| compound | case | method | remark | result |
|---|---|---|---|---|
| thermal ALD of Rh on Rh(211) using Rh(acac)3 and SiH4 | doses: 10 Pa for 2 s then 100 Pa for 10 s, with 5 s purges, acac: acetylacetonate | a mean-field microkinetic model on rev-vdW-DF2 (worse than guessing on published processes) | this model missed its lab check; every site acts as a step edge in the model; the model has no sink for the precursor's carbon, so any that stays limits growth; saturation is unsure, as dense layers rebuild the surface; no growth of Rh, with solid Si favoured; that may be false, as this functional puts deposition too far uphill | net Rh growth per cycle (100 °C) 0.00 atoms/nm²; net Rh growth per cycle (200 °C) 0.00 atoms/nm²; net Rh growth per cycle (300 °C) 0.00 atoms/nm²; net Rh growth per cycle (400 °C) 0.00 atoms/nm² |
| thermal ALD of RhSi on Si-terminated MnP-type RhSi(011) (axes b < a < c) from Rh(Me-amd)(CO)2, then SiH3Cl | doses: 10 Pa for 2 s then 100 Pa for 10 s, with 5 s purges, Me-amd: N,N'-dimethylacetamidinate | a mean-field microkinetic model on rev-vdW-DF2 (worse than guessing on published processes) | this model missed its lab check; growth from the precursor alone may be false; the precursor already loosens a ligand as it lands; the model has no sink for the precursor's carbon, so any that stays limits growth; some by-products' volatility is assumed; by-products leave only because the model's crowding weakens their binding; unlimited, CVD-like growth from an endless supply of gas, off the film's composition, with solid C favoured | net Rh growth per cycle (300 °C) 380 atoms/nm²; net Si growth per cycle (300 °C) 130 atoms/nm²; net Rh growth per cycle (400 °C) 14000 atoms/nm²; net Si growth per cycle (400 °C) 680 atoms/nm² |